Calculated properties

formula	case	method	remark	increase in IIR per cell, reported as one line of the same peak amplitude [km/mol]
clean Si(111)-2×2 with adatoms	gain peak (mostly the Si-H stretch of SiH bonded to four Si) in the infrared difference spectrum (after less before, reacting groups only, field normal to the surface, 20 cm-1 line width) of the step SiH4(g) → SiH3* + H* (at an adatom and the nearest rest atom (bare Si and bare Si)), 1.5 nm² per periodic cell	r²SCAN+rVV10	not checked against measurements; this method's intensities are noisy on Si and Ge, and weak ones by twofold or more; the product may have lower forms	52
α-cristobalite SiO2(101) surface with 4.9 single silanol groups per nm²	gain peak (mostly the symmetric C-H stretch of CH3 bonded to N) in the infrared difference spectrum (after less before, reacting groups only, field normal to the surface, 20 cm-1 line width) of the step O-H* + SiMe2(NMe2)2 → O-SiMe2(NMe2)* + HNMe2, 1.6 nm² per periodic cell	r²SCAN+rVV10	not checked against measurements; the product may have lower forms	30